DFT results

[hybrid DFT (HSE06)] Hf2ZrPd4As4 (Pm): calculated band gap with SOC = 0.00 eV
[DFT (r2SCAN)] NaAmBO3 (C2/m): calculated band gap with SOC = 0.00 eV